According to HSE, LaAgPdAu [Pmmm, No. 47] (remark: doubtful: it includes the strain energy of another functional's geometry) has a formation energy of -0.49 eV per atom.
At the SevenNet-l3i5 (machine-learned potential) level, Ir5Pt [P4/mmm, No. 123] shows a formation energy of 0.01 eV per atom.
At the r²SCAN level, Cu3InSb2 [I4/mmm] shows a formation energy of 0.16 eV per atom.
At the r²SCAN level, Mg2BeHgZn2TeS5 [P1, No. 1] shows a formation energy of -1.01 eV per atom.
At the BEEF-vdW level, PdZn5 [P-62m, No. 189] shows a formation energy of -0.22 eV per atom.
At the HSE level, Ti3MoSi2 [P4/mmm, No. 123] (remark: doubtful: it includes the strain energy of another functional's geometry) shows a formation energy of -0.49 eV per atom.
According to PET-OMAD-S+D3(BJ) (machine-learned potential), ScLiTe2 [R3m, No. 160] has a formation energy of -1.13 eV per atom.
At the GGA-PBEsol level, GaAl3P3As [Amm2] shows a formation energy of -0.50 eV per atom.